First-principles data

With DFT (LDA), we obtain for cubic intermetallic TiCu3 (#221) a total magnetic moment per atom of 0.0 μB per atom.
Calculations on orthorhombic iron(IV) fluoride (#65) with LC-ωPBE (remark: not the ground state) yield a total magnetic moment per atom of 0.0 μB per atom.
Calculations on orthorhombic intermetallic WCoRu (#44) with DFT-PBEsol yield a total magnetic moment per atom of 0.3 μB per atom.
With DFT-r2SCAN, we obtain for tetragonal intermetallic MnNi2Ga (#123) a total magnetic moment per atom of 1.2 μB per atom. Measurements on MnNi2Ga (Fm-3m) find a saturation moment per atom of 1.05 μB.